Computed values

indium gallium oxide (amorphous, 2 In per 1 Ga), O atom (bonded to 3 In at 2.06 to 2.13 Å), pristine structure from quench run 4 | LAK on r2SCAN geometries (remark: such values missed their lab check; a learned potential made the glass) | C_Q(¹⁷O) 4.98 MHz
anatase (TiO2), substitutional Ni impurity at the Ti site, charge +1, spin 1/2, about Cs symmetry, nucleus: Ti with 6 O at 1.93 to 1.98 Å, 5.55 Å from the atom with the most spin | r2SCAN on HSE06 geometries (remark: hardly checked against measurements for such a metal; a lower, rearranged state exists; in a test radical the isotropic part was over 25% off the all-electron value) | isotropic hyperfine parameter a for ⁴⁷Ti 0.66 MHz | A_dip(⁴⁷Ti) (A∥ = A_iso + 2A_dip) 0.12 MHz
single S adatom on the Zr(0001) surface | transition-state theory on PBEsol (remark: the same calculation in r2SCAN+rVV10 missed its lab check on barriers; the prefactor is assumed, and may be tenfold off) | k_hop per path along the easiest direction (T = 25 °C) 5.4e+10 s⁻¹ | k_hop per path along the easiest direction (T = 100 °C) 1.7e+11 s⁻¹
R3m-phase InGaZnO4 doped on the Zn site at Ge/(Ge + Zn) = 11.1 at.% (1.4×10²¹ Ge atoms/cm³), periodically doped crystal, Ga and Zn segregated by layer, neutral dopants in a Cs configuration, cell held at the pristine r2SCAN size and shape, no spin-orbit interaction | HSE06 on r2SCAN geometries (remark: not checked against measurements) | penetration of the Fermi level into the conduction band of the impurity-free host with as many electrons in a uniform positive background 2.001 eV
Co(CH2CHCH2)(CO)3 adsorbed on Si-terminated CoSi2(111) precovered with 6.1 CH2CHCH2 per nm², 1.49 nm² cell | r2SCAN+rVV10//rev-vdW-DF2 (remark: the same calculation in rev-vdW-DF2 missed its lab check on clean surfaces; the surface itself rearranges) | adsorbate binding energy (negative = attractive) -0.71 eV | shift in adsorption energy vs. the clean surface (positive if weaker) -0.09 eV
indium gallium oxide (amorphous, 1 In per 5 Ga), O atom (bonded to 3 Ga; 3.60 Å from the defect) at an O vacancy (charge +2; the missing O was bonded to 1 In and 2 Ga; nearest metals In at 2.3 Å, Ga at 2.5 Å, Ga at 2.9 Å, Ga at 3.1 Å and Ga at 3.3 Å) | DFT-r2SCAN (remark: not checked against measurements; a learned potential made the glass; includes a lasting rearrangement of the glass; without the cell's charged background, about 0.2 eV higher per unit of positive charge; with the core hole its sign may differ) | initial-state O 1s core-level binding energy shift relative to the O average in the defect-free film 0.29 eV | initial-state chemical shift of the O 1s XPS binding energy from the same atom's defect-free value -0.02 eV
wurtzite AlN [P63mc], Mg on Al's site next to Ti on Al's site, charge +1, spin 1/2, about Cs symmetry, nucleus: Al with 4 N at 1.89 Å, 2.87 Å from the atom with the most spin | DD-PBE0 on HSE06 geometries (remark: rough, as it's sensitive to the k-mesh; the isotropic part lacks core polarization) | ²⁷Al isotropic hyperfine coupling constant 8.69 MHz | ²⁷Al dipolar hyperfine coupling b (A∥ = a_iso + 2b) 0.45 MHz
third transition state for Ta–O bond cleavage in TaO(OH)2-OTaO(OH)2 (Ta2O5 cluster model) by HF in water, 3 further explicit waters, etchant at 1 mol/L, a path on which the metal first binds the new group; at this point: Ta-O breaks and H transfer | ωB97M-V/SMD//B3LYP-D4 | WBI(Ta–O_leaving) 0.06 | IAO charge on the central Ta atom 1.98 e | IAO atomic charge on the departing O atom -0.81 e
bare monoclinic-phase HfO2 (001) substrate, Si atom (in H5Si2; bonded to 2 H and Si, and to O of the surface) of reacted Si2H6 (split into H5Si2 (on Hf and O) and H (on Hf)), adsorption density 0.95 nm⁻² | r2SCAN ΔSCF on r2SCAN+rVV10 geometries (remark: its lab check passed, but had no case like this; the surface is metastable, as it has a lower form; other products may be lower) | EB(Si 2p3/2) (adsorbate-free surface E_vac = 0, calibrated to one experimental line) 107.05 eV
baddeleyite (ZrO2), substitutional Ti impurity at the Zr site, spin-polarized, total moment 0 μB at charge state 0 and 1 μB at charge state -1 | DD-r2SCAN (remark: the host also self-traps holes; such values missed their lab check) | luminescence band width at 0 K for capture of a hole by the defect with charge -1 0.57 eV
GaN, substitutional Zn impurity at the Ga site adjacent to a substitutional B impurity at the Ga site, charge 0, spin 1/2, about C1 symmetry, nucleus: Zn with 4 N at 2.01 to 2.14 Å, part of the defect, 3.83 Å from the atom with the most spin | DFT-HSE06 | eQV_zz/h (⁶⁷Zn) 12.3 MHz | EFG asymmetry (Vxx − Vyy)/Vzz 0.59 | site spin magnetisation (Voronoi-cell integration) 0.000 electrons
α-Al2O3 [R-3c], interstitial Ni, charge -1, spin 1/2, about C1 symmetry, nucleus: O with 3 Al at 1.82 to 1.90 Å and 1 Ni at 1.97 Å, 1.97 Å from the atom with the most spin | DD-PBE0 on HSE06 geometries (remark: this charge is never the stable one) | a_iso(¹⁷O) -189 MHz | uniaxial hyperfine constant b of the oxygen-17 nucleus (A∥ = a + 2b) -21.5 MHz | CQ(¹⁷O) 2.66 MHz | site spin magnetisation (Voronoi-cell integration) 0.140 electrons
HfZrO4 [Pc], N on O's site next to Y on Zr's site, polar orthorhombic phase, Hf and Zr in alternate (001) planes, charge +2, at a 3-fold site of O, C1 symmetry | HSE06 at r2SCAN's lattice (remark: the structure may be metastable in r2SCAN) | average distance between the defect N atom and 2 neighboring O atoms 1.444 Å
Si, Te substitutional adjacent to a Pt substitutional, spin-polarized, total moment 0 μB at charge state +2 and 1 μB at charge state +1 | DFT-r2SCAN (remark: such barriers missed their lab check, and real ones can be far lower) | non-radiative electron-capture barrier by Marcus theory, starting from charge state +2 0.88 eV | classical barrier for hole capture at charge state +1 (configuration-coordinate diagram) 0.00 eV | non-radiative hole-capture barrier by Marcus theory, starting from charge state +1 0.00 eV
formation of Ni* and cyclo[CCHCHCHCH]* from Ni(cyclo[CCHCHCHCH])* on the Ni2Al3(10-11) surface terminated by Al atoms | harmonic transition-state theory on rev-vdW-DF2 (remark: this method missed its lab check on barriers; the saddle is mainly another motion than the bond's breaking) | base-10 logarithm of the forward reaction rate constant in s⁻¹ at 200 °C -1.6 | base-10 logarithm of the forward reaction rate constant in s⁻¹ at 300 °C 1.0 | base-10 logarithm of the forward reaction rate constant in s⁻¹ at 400 °C 2.9 | base-10 logarithm of the per-site reverse rate constant in s⁻¹ at 300 °C and unit coverages 4.5
gaseous ScH(OiPr)2, name: hydridodiisopropoxoscandium | binary-encounter-Bethe (BEB) theory on Hartree-Fock orbitals with an ωB97M-V threshold (remark: not checked against measurements) | electron-impact ionisation rate coefficient for Maxwellian electrons at kT = 2 eV 4.4e-16 m³/s | electron-impact ionisation rate coefficient for Maxwellian electrons at kT = 3 eV 3.7e-15 m³/s | electron-impact ionisation rate coefficient for Maxwellian electrons at kT = 5 eV 2.6e-14 m³/s | electron-impact ionisation rate coefficient for Maxwellian electrons at kT = 10 eV 1.4e-13 m³/s
bare w-ZnO(10-10), ordered monolayer of the carboxylic acid C8H8O2 (R-COOH → RCOO* + H*, R = benzyl, H* on a surface anion), grafting density 3.98 molecules/nm², 2 per simulation cell | r2SCAN+rVV10 on rev-vdW-DF2 geometries (remark: not checked against measurements) | average reaction energy per adsorbate (uncoated surface and gas as reference, negative = favourable) -2.71 eV
BiSbTe3 [P2/m], substitutional Fe impurity at the Bi site, ordered alloy | r2SCAN+rVV10 with HSE06 band edges (remark: an unsure finite-size correction; such peaks were too low in GaN; this method missed its lab check on levels) | peak emission energy Eem for electron capture at charge 0 (if radiative) 0.32 eV
N-on-O substitutional defect near the amorphous Al2O3/amorphous InGaZn4O7 heterointerface, 0.0 Å into the amorphous Al2O3 from interface 1, at a site bonded to 2 Al + 2 Zn, Fermi level at the VBM of amorphous InGaZn4O7, against N2 molecules and O2 molecules | DFT-r2SCAN (remark: one site in one model; includes a wider rearrangement of the stack; not checked against measurements) | E_f (q = +2) 3.60 eV
β-ZrF4(-111) slab, ligand transfer F* + Zn(C2H5)2 → C2H5* + ZnF(C2H5), which hands C2H5 to a top Zr atom (originally bonded to 6 F), surface area of 1.80 nm² per cell | HSE06-D3(BJ)//r2SCAN+rVV10 (remark: not checked against measurements) | adsorption energy before reaction (negative if bound) -0.68 eV | reaction energy before product desorption, relative to the separated reactants -0.36 eV | energy of reaction from isolated reactants to desorbed products, with the surface in its most stable structure found 1.06 eV
organosilicate glass (SiCOH) with one methyl group to three Si (modelled as Si30C10O55H30), reaction Si-CH3 + H2S → Si-SH + CH4 of one molecule with one Si-CH3 bond, at one 1.83 Å bond picked as typical, with the attacked Si bonded to 3 O and 1 C, and the leaving C to 3 H and 1 Si at angles of 110°, 111° and 112° to the bond | PBE0-D3(BJ) on r2SCAN+rVV10 geometries (remark: the glass is a bond-switching model) | theoretical band gap Eg at Γ of the pristine host (no molecule present) 8.08 eV | theoretical supercell band gap at Γ with the unreacted molecule nearby 6.43 eV | theoretical E_LUMO − E_HOMO at Γ for the TS cell 5.90 eV | theoretical Eg (supercell, Γ, product state) 6.84 eV
nonpolar orthorhombic Pbcn polymorph of HfO2 at cation fractions of 3.12% Sr and 6.25% Nb, σ = 0, single SQS configuration, Hf29Nb2SrO64 | DFT-r2SCAN (remark: not checked against measurements) | shortest axis of the pseudocubic unit cell 4.915 Å | intermediate edge length of the pseudocubic cell 5.228 Å | length of the longest pseudocubic cell edge 5.754 Å
vitreous Ta2O5, reaction Ta-O + H2S → Ta-SH + H-O of one molecule with one Ta-O bond, single 2.01 Å bond picked for low TS energy, attacked Ta 5-fold coordinated by O, leaving O 3-fold coordinated by Ta with its other bonds at 100° and 141° to this one | r2SCAN+rVV10 (remark: not checked against measurements; a learned potential made the glass; the search is unsure in glasses with a metal) | insertion energy of the intact molecule from the gas phase to a site beside the bond in the empty glass -0.07 eV
InGaZnO4 (amorphous, 6.9 surface OH per nm²), Ta atom (in C6H19N3OTa; bonded to O and 3 N, and to 2 O of the surface) of the adsorbed product of the step O-Ta(NMe2)4* + H2O → O-Ta(NMe2)3(OH)* + HNMe2 (earlier: Ta(NMe2)5 binds at O-H and loses NMe2 as HNMe2), adsorption density 0.86 nm⁻² | PBEsol ΔSCF on r2SCAN+rVV10 geometries (remark: its lab check passed, but had no case like this; one small patch, and a learned potential made the glass; the surface is metastable, as it has a lower form; its calibration, in a metal, may not carry over; the product may have lower forms; less sure for a transition metal in a compound) | EB(Ta 4f7/2) (adsorbate-free surface E_vac = 0, calibrated to one experimental line) 29.57 eV
NH3-covered Al/Ru-terminated RuAl(110), in-plane cell area 1.01 nm² | optB88-vdW//rev-vdW-DF2 (remark: not checked against measurements) | average adsorption energy per adsorbate at a coverage of 7.9 nm⁻² (negative if bound) -0.54 eV
reaction chd* → cyclo[CH2CHCHCHCHCH]* + H* on Ir(111) precovered with 1.9 (EtCp) per nm², 1.61 nm² cell, chd: 1,3-cyclohexadiene | optB88-vdW//rev-vdW-DF2 (remark: the same calculation in rev-vdW-DF2 missed its lab check on clean surfaces' barriers; the clean surface's cell may differ in width) | transition-state energy relative to that on the clean surface, both referenced to the gas phase 0.40 eV
zircon-type HfSiO4, Si-on-Hf antisite defect adjacent to a substitutional P impurity at the Si site, charge 0, spin 1/2, about C1 symmetry, nucleus: P with 4 O at 1.50 to 1.57 Å, part of the defect, 3.39 Å from the atom with the most spin | r2SCAN on HSE06 geometries | site spin magnetisation (Voronoi-cell integration) 0.002 electrons
h-BN [P63/mmc], Mg on B's site next to interstitial H, at the measured lattice, charge +1, spin 1/2, about C1 symmetry, nucleus: Mg with 4 N at 1.96 to 2.12 Å and 1 H at 2.12 Å, part of the defect, 2.0 Å from the atom with the most spin | DFT-HSE06 (remark: the isotropic part lacks core polarization) | ²⁵Mg A-tensor eigenvalue closest to zero 7.09 MHz | ²⁵Mg principal hyperfine coupling constant of intermediate magnitude 8.68 MHz | magnesium-25 hyperfine interaction along the principal axis of strongest coupling 9.00 MHz
indium zinc oxide (amorphous, 2 In per 1 Zn), In atom (bonded to 5 O at 2.07 to 2.20 Å), pristine structure from quench run 4 | r2SCAN with semicore states (remark: such values missed their lab check, which had only other elements; a learned potential made the glass) | ¹¹⁵In NMR quadrupolar coupling parameter C_Q 214 MHz
polar orthorhombic (Pca21) HfO2 with Ca on 6.25% of the cation sites and Ta on 12.5% of the cation sites, all stresses relaxed to zero, one SQS model Hf26Ta4Ca2O64, homogeneous (not domain-wall) switching with polar and spacer layers swapped | r2SCAN+rVV10 | average relative displacement of anions and cations on polarization reversal 0.566 Å | average effective charge carried by an anion during switching -1.96 e
amorphous In-Ga-Zn oxide (In:Ga:Zn = 1:3:2), In atom (neighbours O at 2.07, 2.09, 2.12, 2.13 and 2.16 Å; nearest metal In at 3.16 Å; 5.01 Å from the defect) at an O vacancy holding one H (charge 0; as H on metal; the missing O was bonded to 2 Ga and 1 Zn; nearest metals Ga at 2.0 Å, Zn at 2.0 Å, Ga at 2.1 Å, Ga at 3.4 Å and Zn at 3.9 Å) | LAK on r2SCAN geometries (remark: a learned potential made the glass; this form is never the stable one in HSE06) | s-orbital spin population in the atom's PAW sphere 0.006 electrons | atomic p spin population (PAW sphere) 0.004 electrons | local d spin magnetization in the PAW sphere 0.001 electrons
Ge, Se substitutional, energetically preferred configuration in each charge state | DD-r2SCAN | (+1/0) thermodynamic transition level above the valence band edge 0.40 eV | linear pressure coefficient of ε(+1/0) − E_VBM 24 meV/GPa | pressure coefficient of the depth of the (+1/0) charge transition level below the conduction band edge 25 meV/GPa; vs expt.: Ge (Fd-3m): defect level below the conduction band = 0.28 eV (for Se, 300 K, donor)